DFT results

r2SCAN meta-GGA gives rhenium [P63/mmc] (under (0001)[1-100] shear, all other stress components relaxed) (remark: in r2SCAN the structure is unstable, or nearly so, even before it's strained) a linear-elastic shear modulus of 165 GPa.